Calculated properties

TaW5 in Cmmm
functional: r²SCAN
elastic constant (C44): 131 GPa
elastic constant (C55): 160 GPa
elastic constant (C66): 130 GPa

Tl2BaCeF8 in Pmmm
functional: r²SCAN
nearest neighbours (Ce–F): 2.21 Å
nearest neighbours (Ba–F): 2.61 Å
nearest neighbours (Tl–F): 2.67 Å

Mn2O(PO4) in P-1
functional: r2SCAN+U
energy above hull: 33 meV/atom
density: 3.87 g/cm³

CsAgPSe3 in P21/c
functional: r2SCAN+rVV10
field gradient Vzz (Cs): 5.98 ×10²¹ V/m²
field gradient's asymmetry (Cs): 0.86
quadrupole coupling size (Cs): 0.496 MHz
highest NQR line (Cs): 0.098 MHz
field gradient Vzz (Ag): 17.1 ×10²¹ V/m²
field gradient's asymmetry (Ag): 0.26

AcTeCl in P4/nmm
functional: r2SCAN+rVV10
formation energy: -2.45 eV/atom

Ca8Rh3Pd2 in Cmmm
functional: r²SCAN
formation energy: -0.39 eV/atom

Y3Bi2As in P-3m1
functional: r2SCAN+rVV10
remark: metallic, and in good metals electrons carry most of the heat
bulk over shear modulus: 1.61
longitudinal sound speed: 4.10 km/s
transverse sound speed: 2.39 km/s
mean sound speed: 2.65 km/s
Debye temperature: 258 K
minimum lattice thermal conductivity: 0.53 W/(m K)

YCo4Al8 in I4/mmm
functional: r²SCAN
formation energy: -0.47 eV/atom

Cs2CaGeI6 in P4/mmm
functional: r2SCAN+rVV10
distance to the next valence band: 0.65 eV

ScMgNi in Cmcm
functional: r²SCAN
unscreened plasma energy of free electrons: 4.57 eV
least unscreened plasma energy over polarisations: 4.10 eV
lowest plasmon: 12.29 eV
plasmonic quality −ε1/ε2 at 633 nm: 0.47
sunlight absorbed by an opaque piece: 36 %
daylight through a 10 nm film: 27 %

BiMn2O2(AsO4) in Pnma
functional: r2SCAN+U
elastic constant (C11): 104 GPa
elastic constant (C12): 49.8 GPa
elastic constant (C13): 65.5 GPa
elastic constant (C22): 208 GPa
elastic constant (C23): 70.3 GPa
elastic constant (C33): 161 GPa

CsTiI2Cl in Cmcm
functional: r2SCAN+U+rVV10
mean electron effective mass: 11.00 m_e

Y3Te4 in I4/mmm
functional: r2SCAN+rVV10
volume: 32.4 Å³/atom

Pu2HCl3 in C2/m
functional: r²SCAN
site moments (H): 0.04 μB

Tl5AmS4 in C2/m
functional: HSE
theoretical band gap: 0.89 eV

Ca4Pd2Au3 in P-3m1
functional: r²SCAN
width of hyperbolic range: 0.00 eV
mean interband ε2 from 800 to 2500 nm: 39

Ta3Si in I-4
functional: r²SCAN
absorption of a small sphere in water (400 to 700 nm): 12 μm²/μm³
absorption of a small sphere in water (700 to 1350 nm): 4.2 μm²/μm³

SrCu3Al2 in Cmcm
functional: r²SCAN
states at the Fermi level per eV per atom of its element (Sr 4d): 0.66
states at the Fermi level per eV per atom of its element (Cu 3d): 0.095
states at the Fermi level per eV per atom of its element (Al 3p): 0.46

MgZrS3 in P2_1/m
functional: r²SCAN
formation energy: -1.70 eV/atom

Y4P3S in I4/mmm
functional: r²SCAN
elastic constant (C11): 221 GPa
elastic constant (C12): 30.0 GPa
elastic constant (C13): 29.9 GPa
elastic constant (C33): 220 GPa
elastic constant (C44): 52.0 GPa
elastic constant (C66): 52.2 GPa

La3GdZr4O14 in R-3m
functional: r²SCAN
mean Bader charge (La): 2.17 e
mean Bader charge (Gd): 2.21 e
mean Bader charge (Zr): 2.68 e
mean Bader charge (O): -1.39 e

AlGePo in R-3m
functional: r2SCAN+rVV10
volume: 29.6 Å³/atom

Ni6Ge2P in P-62m
functional: r²SCAN
resistivity times mean free path along worst axis: 25.8 ×10⁻¹⁶ Ω m²

Pt9Sn2Bi in P4/mmm
functional: r²SCAN
plasma frequency: 2.56 eV
rms Fermi velocity: 3.86 ×10⁵ m/s
resistivity times mean free path: 30.5 ×10⁻¹⁶ Ω m²
lowest plasma frequency: 1.93 eV
highest plasma frequency: 2.83 eV
resistivity times mean free path along best axis: 25.2 ×10⁻¹⁶ Ω m²